| Formula | Symmetry | System | Functional | Remark | Net spin moment of the cell [μB] | Largest spin moment on one atom [μB] |
|---|---|---|---|---|---|---|
| trigonal HfSSe | P3m1 | point defect Br_S, 1 in 9 | PBE+D3(BJ) | doubtful | 0.020 | 0.001 |
| tetragonal NbAsO5 | P4/nmm | point defect Mo_As, 1 in 4 | GGA-PBEsol | doubtful: the moment doesn't fit the electron count, so bands are partly filled on this k-mesh | 0.555 | 0.215 |
| beta-Ti4Bi2O11 | - | point defect Si_Bi, 1 in 4 | LDA | - | 1 | 0.707 |
| tetragonal ordered CdS0.5Se0.5 | P-4m2 | point defect Mn_Cd, 25% Mn | LAK | - | 5 | 4.356 |
| hexagonal AlBNP | P-6m2 | point defect Si_Al, 11.1% Si | r2SCAN+D3(BJ) | doubtful: the moment doesn't fit the electron count, so bands are partly filled on this k-mesh | 0.556 | 0.031 |
| orthorhombic ZnMgGeO4 | Imma | point defect F_O (next to 1 Ge, 1 Mg and 2 Zn), 1 in 16 | LDA | doubtful | 0.077 | 0.045 |
| monoclinic indium gallium aluminum nitride (In2GaAl3N6) | Cm | neutral point defect Va_In (site 2 of 2), 36-atom cell | GGA-PBEsol | - | 3.001 | 0.451 |
| tetragonal In2PN | P-4m2 | point defect Ge_P, 1 in 8 | GGA-PBE | doubtful | 0.258 | 0.042 |